Simulation summary

Q: What does r²SCAN give for vacancy-trapped chlorine in W (Im-3m, No. 229) (vacancies in equilibrium, under 1 bar each of HCl and H2, if no compound forms) (remark: not checked against measurements)?
A: The log10 of the equilibrium concentration of dissolved Cl in atoms per host atom at 100 °C is -78.2, the log10 of the equilibrium concentration of dissolved Cl in atoms per host atom at 400 °C is -45.1 and the log10 of the equilibrium concentration of dissolved Cl in atoms per host atom at 800 °C is -29.7.

Q: What does r²SCAN give for germanium at the silicon position adjacent to hydrogen at an interstitial site (Ge_{Si}–H_{i}) in beta-Si3N4 (P6_3/m, No. 176) (charge -1, atom: Ge with 3 N at 1.96 to 2.03 Å, part of the defect)?
A: The Ge Bader charge q (ground state) is 1.10 e.

Q: What does rev-vdW-DF2 give for HCOO* on Cu(111) (remark: this method missed its lab check)?
A: The formation energy w.r.t. H2O(g) + CH4(g) + H2(g) is 1.38 eV.

Task: estimate the HSE result for interstitial nitrogen (N_{i}) in w-AlN (charge +2, spin 1/2, about C1 symmetry, nucleus: N with 1 N at 1.19 Å and 1 Al at 1.93 Å, part of the defect and with the most spin).
Answer: isotropic hyperfine parameter A_iso of ¹⁴N 20.7 MHz, nitrogen-14 anisotropic hyperfine parameter (A∥ − a)/2 32.4 MHz, ¹⁴N nuclear quadrupole coupling constant 4.43 MHz, EFG asymmetry parameter η 0.03, spin-up minus spin-down electron count in the atom's Voronoi cell 0.573 electrons and spin-up minus spin-down s occupation in the atom's PAW sphere 0.014 electrons

Q: What does HSE06-D3(BJ)//r2SCAN+rVV10 give for the reaction SiMe3(OMe) → SiMe3* + OMe* (SiMe3(OMe) = methoxytrimethylsilane) on a-Al2O3 (7.2 OH/nm²) (1.11 nm² cell) (remark: not checked against measurements; one patch of a glass that a learned potential made; the product is barely a minimum; the slab has a lower form)?
A: The reaction energy to the adsorbed products, relative to the separated reactants is -0.07 eV.

Q: What does r2SCAN-D4//ωB97X-D3(BJ) give for the gas-phase dissociative ionization e⁻ + BH(OH)2 → BH(OH) + OH⁺ + 2 e⁻ (remark: not checked against measurements)?
A: The reaction threshold energy from thermochemistry at 0 K is 19.13 eV.

Q: What does r2SCAN-D4//ωB97X-D3(BJ) give for dissociative electron ionisation of an isolated MoF5Cl molecule giving neutral MoF5, Cl⁺ and 2 outgoing electrons (remark: not checked against measurements)?
A: The reaction threshold energy from thermochemistry at 0 K is 15.55 eV.

Task: estimate the PBE0-D3(BJ)/SMD//B3LYP-D4 result for aqueous-phase Si–O cleavage of the borosilicate glass model Si(OH)3–OB(OH)2 by the HF/H3O⁺ combination (3 further explicit waters, etchant at 1 mol/L, its parts already together, associative path) (remark: this method missed its lab check).
Answer: ΔG‡ at 25 °C (maximum rise in G from the reactants or any prior minimum) 58.5 kJ/mol and log10 of the per-bond transition state theory rate in s⁻¹ at 25 °C with 1 M preformed etchant complex 2.6

Task: estimate the harmonic transition-state theory on optB88-vdW//rev-vdW-DF2 result for Cl loss from Ta(NH)Cl* to give Ta(NH)* and Cl* on the N-terminated (10-11) facet of epsilon-TaN (remark: the same calculation in rev-vdW-DF2 missed its lab check on barriers).
Answer: log10 of the forward rate constant in s⁻¹ at 200 °C 6.0, log10 of the forward rate constant in s⁻¹ at 300 °C 7.1, log10 of the forward rate constant in s⁻¹ at 400 °C 7.9 and log10 of the backward rate constant in site⁻¹ s⁻¹ at 300 °C and unit coverages 9.3

Q: What does r2SCAN on r2SCAN+rVV10 geometries give for a surface In atom (bonded to 3 O, and to N of the adsorbate; 0.7 Å below the adsorbate-free surface's top heavy atom) beside intact adsorbed SiH3(NiPr2) on bare amorphous InGaZnO4 (coverage 0.86 per nm²) (remark: one small patch, and a learned potential made the glass; partly dissociated, with a bond stretched by over 18%; at best metastable, as a reacted form is lower; a bond of the surface opens)?
A: The ground-state q_Bader(In) is 1.78 e and the q_Bader(In) with the core hole (hole charge included) is 2.17 e.

Q: What does ωB97M-V//r2SCAN+rVV10 give for the reaction Zn* + 2 HCl(g) + 2 CO(g) → Zn vacancy holding 2 H + ZnCl2(CO)2(g) at a top Zn atom (originally bonded to 3 O) on clean w-ZnO(10-10) (1.34 nm² cell) (remark: not checked against measurements)?
A: The total reaction energy per atom removed is -1.50 eV.

Task: estimate the HSE result for incorporated water (one molecule, as H2O or two hydroxyls) in amorphous In-Ga-Zn-O with [In]:[Ga]:[Zn] = 2:3:1 (at a site beside a void where it rests at charge 0 as two hydroxyls, with O bonded to Ga at 1.93 Å, In at 2.21 Å, and O bonded to Zn at 2.04 Å, In at 2.19 Å, Fermi level at the conduction band minimum, against water vapour) (remark: a learned potential made the glass; not checked against measurements, and a related check on crystals missed; without dispersion; one site in one model).
Answer: formation energy of the defect in the 0 charge state -1.57 eV

Q: What does r2SCAN with half a core hole give for an O atom (of a hydroxyl; neighbours Zn at 1.96 Å (which has 5 O), Zn at 2.05 Å (4 O), In at 2.25 Å (5 O); H at 0.976 Å; 0.98 Å from the defect) at interstitial H (charge +1; as a hydroxyl; nearest metals Zn at 2.3 Å, Zn at 2.5 Å, In at 2.7 Å, Zn at 2.7 Å and In at 2.9 Å) in a-In-Zn-O (cation ratio In:Zn = 1:1) (1 eV broadening, energy scale calibrated to ZnO's measured peak) (remark: such values missed their lab check; a learned potential made the glass; includes a lasting rearrangement of the glass)?
A: The photon energy at which the O K-edge absorption cross section first reaches 0.25 Mb is 533.95 eV, the center of gravity of the O K-edge absorption from 528 to 548 eV is 540.01 eV, the photon energy of the 1st of 3 absorption maxima at the oxygen K edge is 539.4 eV, the O K-edge absorption peak energy (2nd of 3 peaks) is 544.0 eV and the position of the 3rd of 3 oxygen K-edge X-ray absorption peaks is 547.2 eV.

Task: estimate the DFT-LDA result for polar orthorhombic (Pca21) HfO2 with Al on 18.8% of the cation sites and compensating vacancies on 4.69% of the O sites (stress-free, one quasi-random Hf26Al6O61 cell, single domain, axis 1 the long one and 3 along the polarization as counted from fluorite) (remark: not checked against measurements; the polar phase is strongly distorted; uncertain, as one strain is very soft).
Answer: d33 piezoelectric coefficient -8.5 pm/V, d31 piezoelectric coefficient -1.2 pm/V, d32 piezoelectric coefficient 0.3 pm/V, d15 piezoelectric coefficient -5.4 pm/V and d24 piezoelectric coefficient 10.5 pm/V

Q: What does transition-state theory on ωB97M-V//r2SCAN+rVV10 give for the reaction HfCp2Me2 → Hf(C5H5)2Me* + Me* (opening one of the surface's Si-Si bonds; HfCp2Me2 = bis(cyclopentadienyl)dimethylhafnium) on H-terminated Si(100)-(2×1), one H per surface dimer atom (1.18 nm² cell, gas at 10 Pa) (remark: r2SCAN+rVV10 missed its lab check on sticking probabilities; a lower path may exist; with estimated vibrations)?
A: The lg(k/s⁻¹) for the reaction starting from the adsorbed state, 250 °C is -10.4.

Task: estimate the scalar-relativistic Hartree-Fock result for an isolated Pd⁰–Re⁰ atom pair (lowest electronic state found, relative to the separate atoms) (remark: not checked against measurements).
Answer: E_int at R = 0.4 Å 7766.7 eV, E_int at R = 0.45 Å 5368.5 eV, E_int at R = 0.5 Å 3797.5 eV, E_int at R = 0.6 Å 2051.3 eV, E_int at R = 0.7 Å 1175.3 eV and E_int at R = 0.8 Å 685.0 eV

Task: estimate the binary-encounter-Bethe (BEB) theory on Hartree-Fock orbitals with an ωB97M-V threshold result for gaseous InH2(NEt2) (name: (diethylamido)dihydridoindium) (remark: not checked against measurements).
Answer: electron-impact TICS at 50 eV 16.8 Å², electron-impact TICS at 70 eV 17.9 Å², electron-impact TICS at 100 eV 17.5 Å², electron-impact TICS at 200 eV 14.0 Å², electron-impact TICS at 500 eV 8.38 Å² and electron-impact TICS at 1000 eV 5.13 Å²

Task: estimate the HISS + transition-state theory with r2SCAN prefactors result for an O vacancy in amorphous In-Ga-Zn oxide (In:Ga:Zn = 1:1:2) (162-atom sample no. 3) (remark: a learned potential made the glass; not checked against measurements).
Answer: trap-limited defect diffusivity at 100 °C as log10(D in cm²/s), EF at the CBM, trapping in charge state 0 -24.8, trap-limited defect diffusivity at 200 °C as log10(D in cm²/s), EF at the CBM, trapping in charge state 0 -19.4, trap-limited defect diffusivity at 300 °C as log10(D in cm²/s), EF at the CBM, trapping in charge state 0 -15.9 and trap-limited defect diffusivity at 400 °C as log10(D in cm²/s), EF at the CBM, trapping in charge state 0 -13.5

Q: What does r2SCAN+rVV10 give for the reaction Ti-O + H2O → Ti-OH + H-O of one molecule with one Ti-O bond in amorphous SrTiO3 (at one 1.8 Å bond picked for a low transition state, with the attacked Ti bonded to 5 O, and the leaving O to 1 Ti and 3 Sr at angles of 94°, 105° and 156° to the bond) (remark: this method missed its lab check on reaction energies; a learned potential made the glass; other bonds change too; the search is unsure in glasses with a metal; the molecule splits at another bond first; the attacked bond doesn't fully break)?
A: The reaction energy relative to the gas-phase molecule and the pristine glass (negative = exothermic) is -1.02 eV.

Q: What does PBEsol ΔSCF on r2SCAN+rVV10 geometries give for an N atom (in C12H33HfN4; bonded to H, 2 C and Hf; donating an H bond to O) of reacted Hf(NEtMe)4 (turned into C12H33HfN4 (with H from the slab, on O)) on α-SiO2(0001) (quartz) with 9.7 geminal Si–OH groups per nm² (coverage 0.70 per nm²) (remark: its lab check passed, but had no case like this; other products may be lower)?
A: The N 1s core-level binding energy (CLBE, from the surface's pre-adsorption vacuum level, aligned to one measured peak) is 405.42 eV.

Q: What does r2SCAN-D4//ωB97X-D3(BJ) give for the gas-phase dissociation C5Me5 → C9H12 (SMILES CC1=C(C)C(C)=C(C)[C]1) + CH3 (parent molecule: pentamethylcyclopentadienyl radical) (remark: not checked against measurements)?
A: The energy required to break the bond at T = 0 K is 4.19 eV.

Q: What does HSE06-D3(BJ)//r2SCAN+rVV10 give for the reaction 2 Sb (top layer) → Sb2(g) + a dimer vacancy (desorption of a group V dimer) at the two atoms of one dimer (bare Sb and bare Sb) on clean Si(001)-2×1, strained by +3.0% in its plane (2.51 nm² cell) (remark: not checked against measurements)?
A: The reaction energy with products at infinite separation is 6.39 eV.

Q: What does r²SCAN give for N on O's site in amorphous In-Ga-Zn oxide (In:Ga:Zn = 4:1:1) (charge -1, as a nitride ion, with N bonded to In at 2.11 Å, In at 2.13 Å, In at 2.14 Å, In at 2.18 Å) (remark: a learned potential made the glass)?
A: The harmonic wavenumber of the highest localised defect vibration (host immobilised) is 653 1/cm and the net atomic charge of that N from Bader analysis is -1.55 e.

Task: estimate the r2SCAN+rVV10 result for a single W adatom on chlorinated monoclinic HfO2(-111), with 2.3 terminal Cl and 6.9 bridging Cl per nm² (including any reaction with the surface) (remark: this method missed its lab check; may include a change of the surface itself; it reacts with the surface, and a lower structure may well be missing).
Answer: adatom binding energy Eb, free-atom reference (positive = bound) 3.47 eV